DFT results

aqueous oxidation of the Si-Si bond of Si(OH)-Si at a corner of a ten-atom cage cut from silicon and capped with H, as on a (111) face (a cluster model of silicon) by H2O2 with F⁻, 3 extra explicit H2O, preassociated etchant at 1 mol/L, multistep oxidation by PBE0-D3(BJ)/SMD//B3LYP-D4 (remark: this method missed its lab check) → ΔG‡ at 25 °C (maximum rise in G from the reactants or any prior minimum) 63.1 kJ/mol, log10(k_Eyring/s⁻¹) per bond at 25 °C with 1 mol/L pre-associated etchant 1.7
the aqueous cleavage of the Si-C bond of Si(OH)3-CH3 (a cluster model of a low-k organosilicate) by HF, 1 further explicit water, etchant at 1 mol/L, associative path by PBE0-D3(BJ)/SMD//B3LYP-D4 (remark: this method missed its lab check) → ΔG‡ at 25 °C (maximum rise in G from the reactants or any prior minimum) 170.8 kJ/mol, log10 of the per-bond transition state theory rate in s⁻¹ at 25 °C in 1 M etchant -17.1
Si-N bond breaking in silicon nitride (modeled by the cluster Si(NH₂)F₂-N(SiH₃)₂) by an aqueous etchant of HF plus HCl, 3 extra explicit H2O, [preassociated etchant] = 1 M, associative mechanism by PBE0-D3(BJ)/SMD//B3LYP-D4 (remark: this method missed its lab check; a structure keeps a stray imaginary mode; probably overstates the barrier, as another protonated group would leave first; ωB97M-V's Si-N barriers are far below those from measured etch rates) → ΔG‡ at 25 °C (maximum rise in G from the reactants or any prior minimum) 30.4 kJ/mol, log10(k_Eyring/s⁻¹) per bond at 25 °C with 1 mol/L pre-associated etchant 7.5
aqueous cleavage of the Ge-N bond of Ge(OH)3-NHGeH3 (a cluster model of germanium oxynitride) by water, model with 3 extra explicit waters, reacting associatively in pure water by r2SCAN-D4/SMD//B3LYP-D4 (remark: this method missed its lab check) → ΔG‡ at 25 °C (maximum rise in G from the reactants or any prior minimum) 34.1 kJ/mol, log10 of the Eyring rate constant per bond (s⁻¹) in pure water at 25 °C 6.8
the aqueous oxidation of the Si-H bond of SiH2(GeH3)-H (a cluster model of SiGe) by ClO⁻, 3 further explicit waters, etchant at 1 mol/L, multistep oxidation by ωB97M-V/SMD//B3LYP-D4 (remark: this method missed its lab check; only the oxidant's O transfer was searched, and its Cl transfer may be much faster) → ΔG‡ at 25 °C (maximum rise in G from the reactants or any prior minimum) 93.3 kJ/mol, log10 of the per-bond transition state theory rate in s⁻¹ at 25 °C in 1 M etchant -3.5, Eyring log(k_2/M⁻¹ s⁻¹) per bond at 25 °C and infinite dilution -3.5
Ge-H bond scission in GeH₃-H by HF₂⁻ with NH₄⁺ in water, 3 extra explicit H2O, [preassociated etchant] = 1 M, direct route, no adduct by r2SCAN-D4/SMD//B3LYP-D4 (remark: this method missed its lab check; ωB97M-V's barriers for Ge and SiGe are far above those from measured etch rates) → ΔG‡ at 25 °C (maximum rise in G from the reactants or any prior minimum) 114.8 kJ/mol, log10(k_Eyring/s⁻¹) per bond at 25 °C with 1 mol/L pre-associated etchant -7.3
Zr–O bond cleavage by F⁻ in the zirconium silicate cluster model Zr(OSiH₃)₂(OH)-OSiH₃ in aqueous solution, 3 additional explicit H₂O, etchant at 1 mol L⁻¹, path starting with binding of the new group at the metal center by ωB97M-V/C-PCM//B3LYP-D4 (remark: this method missed its lab check; the metal has fewer neighbors than in many solids, so may react far more easily than its film; the metal may hold too few waters; ωB97M-V's barriers on metals are below measured ones; forms with a further bridge, which can be much lower, were left out) → ΔG‡ at 25 °C (maximum rise in G from the reactants or any prior minimum) 66.2 kJ/mol, log10 of the per-bond transition state theory rate in s⁻¹ at 25 °C in 1 M etchant 1.2
aqueous cleavage of the Si-C bond of SiF3-CH2SiH3 (a cluster model of SiC or SiCO) by OH⁻ with N(CH3)4⁺, 3 extra explicit H2O, [preassociated etchant] = 1 M, associative mechanism by LC-ωPBE-D3(BJ)/SMD//B3LYP-D4 (remark: this method missed its lab check) → ΔG‡ at 25 °C (maximum rise in G from the reactants or any prior minimum) 141.8 kJ/mol, log10(k_Eyring/s⁻¹) per bond at 25 °C with 1 mol/L pre-associated etchant -12.1
wet-etch cleavage of the Si-C bond of SiF₃-CH₂NH₂ by OH⁻ in water (cluster stand-in for an as-deposited or plasma-exposed low-k film), 1 M etchant, 3 more waters treated explicitly, associative channel by PBE0-D3(BJ)/SMD//B3LYP-D4 (remark: this method missed its lab check) → ΔG‡ at 25 °C (maximum rise in G from the reactants or any prior minimum) 115.9 kJ/mol, log10 of the per-bond transition state theory rate in s⁻¹ at 25 °C in 1 M etchant -7.5
wet-etch step in which OH⁻ cleaves the Si-O bond of SiH₂(GeH₃)-OH, a cluster representing SiGe, in aqueous solution, 1 M etchant, 3 more waters treated explicitly, associative channel by r2SCAN-D4/SMD//B3LYP-D4 (remark: this method missed its lab check) → ΔG‡ at 25 °C (maximum rise in G from the reactants or any prior minimum) 54.1 kJ/mol, log10 of the per-bond transition state theory rate in s⁻¹ at 25 °C in 1 M etchant 3.3
water-induced Sc–N bond scission in aqueous Sc(OH)F(H₂O)-NHSc(OH)₂(H₂O) (a molecular model of ScN), model with 3 extra explicit waters, bond hydrolysis in pure water by PBE0-D3(BJ)/SMD//B3LYP-D4 (remark: this method missed its lab check; the metal has fewer neighbors than in many solids, so may react far more easily than its film; the metal may hold too few waters; ωB97M-V's barriers on metals are below measured ones; forms with a further bridge, which can be much lower, were left out) → ΔG‡ at 25 °C (maximum rise in G from the reactants or any prior minimum) 47.1 kJ/mol, log10 of the Eyring rate constant per bond (s⁻¹) in pure water at 25 °C 4.5
aqueous etch step in which the Si-O bond of the Sn-silicate cluster SiF₃-OSn(OH)₃ is acid-hydrolyzed with H₃O⁺, 1 M etchant, 3 more waters treated explicitly, associative channel, distinct from the lowest-lying path found by ωB97M-V/SMD//B3LYP-D4 (remark: this method missed its lab check; the metal has fewer neighbors than in many solids, so may react far more easily than its film; the metal may hold too few waters; forms with a further bridge, which can be much lower, were left out) → ΔG‡ at 25 °C (maximum rise in G from the reactants or any prior minimum) 46.5 kJ/mol
HF₂⁻-induced Ge–O bond breaking in the oxidized-SiGe model compound Ge(OH)₃-OSiH₃ in water, 1 M etchant, 6 more waters treated explicitly, associative channel by ωB97M-V/C-PCM//B3LYP-D4 (remark: this method missed its lab check) → ΔG‡ at 25 °C (maximum rise in G from the reactants or any prior minimum) 32.6 kJ/mol, log10 of the per-bond transition state theory rate in s⁻¹ at 25 °C in 1 M etchant 7.1
the aqueous oxidation of the Ge-Si bond of Ge(OH)-Si at a corner of a ten-atom cage cut from silicon and capped with H, as on a (111) face, with Si elsewhere (a cluster model of SiGe) by H2O2, 3 further explicit waters, etchant at 1 mol/L, multistep oxidation by ωB97M-V/C-PCM//B3LYP-D4 (remark: this method missed its lab check; ωB97M-V's barriers for Ge and SiGe are far above those from measured etch rates) → ΔG‡ at 25 °C (maximum rise in G from the reactants or any prior minimum) 85.4 kJ/mol, log10 of the per-bond transition state theory rate in s⁻¹ at 25 °C in 1 M etchant -2.2
GeF₃-NH₂ + HF₂⁻ reaction in water (Ge–N cleavage, cluster model of an oxidized Ge nitride surface), second alternative to the lowest reaction path found, via an associative mechanism, 3 extra explicit waters, c(etchant) = 1 mol/L by ωB97M-V/C-PCM//B3LYP-D4 (remark: this method missed its lab check; rough, as a constrained structure stands in for a saddle) → ΔG‡ at 25 °C (maximum rise in G from the reactants or any prior minimum) 85.3 kJ/mol
Si–Ge bond cleavage in SiF₃-Ge(GeH₃)₃ (a cluster model of SiGe) by HF₂⁻ in aqueous solution, 1 M etchant, 3 more waters treated explicitly, associative channel by PBE0-D3(BJ)/SMD//B3LYP-D4 (remark: this method missed its lab check; rough, as its top isn't a saddle; ωB97M-V's barriers for Ge and SiGe are far above those from measured etch rates) → ΔG‡ at 25 °C (maximum rise in G from the reactants or any prior minimum) 35.0 kJ/mol, log10 of the per-bond transition state theory rate in s⁻¹ at 25 °C in 1 M etchant 6.7
the aqueous cleavage of the Si-N bond of SiF3-NHSi(CH3)3 (a cluster model of SiCN) by water, 3 further explicit waters, in pure water, associative path by r2SCAN-D4/SMD//B3LYP-D4 (remark: this method missed its lab check; rough, as its top isn't a saddle; ωB97M-V's Si-N barriers are far below those from measured etch rates) → ΔG‡ at 25 °C (maximum rise in G from the reactants or any prior minimum) 25.2 kJ/mol, log10 of the Eyring rate constant per bond (s⁻¹) in pure water at 25 °C 8.4
water attack on the Si-O bond of Si(OH)₂-O in the Si(OH)₂O(SiH₂O)₂ ring (cluster model for strained SiO₂), aided by NH₃, in aqueous solution, 1 M etchant, 3 more waters treated explicitly, associative channel, distinct from the lowest-lying path found by ωB97M-V/SMD//B3LYP-D4 (remark: this method missed its lab check) → ΔG‡ at 25 °C (maximum rise in G from the reactants or any prior minimum) 53.3 kJ/mol
aqueous cleavage of the Si-Ge bond of Si(OH)-Ge at a corner of a ten-atom cage cut from silicon and capped with H, as on a (111) face, with Si elsewhere (a cluster model of SiGe) by OH⁻, 1 M etchant, 3 more waters treated explicitly, associative channel, distinct from the lowest-lying path found by r2SCAN-D4/SMD//B3LYP-D4 (remark: this method missed its lab check; ωB97M-V's barriers for Ge and SiGe are far above those from measured etch rates) → ΔG‡ at 25 °C (maximum rise in G from the reactants or any prior minimum) 64.2 kJ/mol
the aqueous cleavage of the Si-N bond of Si(CH2SiH3)(OH)2-NHSiH3 (a cluster model of SiCN) by two HF, 3 further explicit waters, etchant at 1 mol/L, its parts already together, associative path by LC-ωPBE-D3(BJ)/SMD//B3LYP-D4 (remark: this method missed its lab check; ωB97M-V's Si-N barriers are far below those from measured etch rates) → ΔG‡ at 25 °C (maximum rise in G from the reactants or any prior minimum) 42.9 kJ/mol, log10(k_Eyring/s⁻¹) per bond at 25 °C with 1 mol/L pre-associated etchant 5.3
aqueous cleavage of the Si-O bond of Si(CH₃)₂-O in the ring Si(CH₃)₂O(SiH₂O)₂ (a cluster model of a low-k organosilicate) by HF₂⁻, 1 M etchant, 3 more waters treated explicitly, associative channel by r2SCAN-D4/SMD//B3LYP-D4 (remark: this method missed its lab check) → ΔG‡ at 25 °C (maximum rise in G from the reactants or any prior minimum) 87.7 kJ/mol, log10 of the per-bond transition state theory rate in s⁻¹ at 25 °C in 1 M etchant -2.6
Si–O bond cleavage in Si(OSiH₃)(OH)₂-OSiH₃ (a cluster model of SiO₂) by HF₂⁻ in aqueous solution, no extra explicit waters, [etchant] = 1 mol/L, by an associative mechanism by PBE0-D3(BJ)/SMD//B3LYP-D4 (remark: this method missed its lab check; with so few waters the barrier may be far off) → ΔG‡ at 25 °C (maximum rise in G from the reactants or any prior minimum) 44.3 kJ/mol, log10 of the per-bond transition state theory rate in s⁻¹ at 25 °C in 1 M etchant 5.0
the aqueous cleavage of the Si-Si bond of Si(SiH3)2(OH)-SiH3 (a cluster model of silicon) by OH⁻, 6 further explicit waters, etchant at 1 mol/L, associative path by PBE0-D3(BJ)/SMD//B3LYP-D4 (remark: this method missed its lab check) → ΔG‡ at 25 °C (maximum rise in G from the reactants or any prior minimum) 56.4 kJ/mol, log10 of the per-bond transition state theory rate in s⁻¹ at 25 °C in 1 M etchant 2.9
the aqueous oxidation of the Si-H bond of Si(SiH3)(OH)2-H (a cluster model of silicon) by peracetic acid with HF, 3 further explicit waters, etchant at 1 mol/L, its parts already together, multistep oxidation by ωB97M-V/SMD//B3LYP-D4 (remark: this method missed its lab check) → ΔG‡ at 25 °C (maximum rise in G from the reactants or any prior minimum) 102.6 kJ/mol, log10(k_Eyring/s⁻¹) per bond at 25 °C with 1 mol/L pre-associated etchant -5.2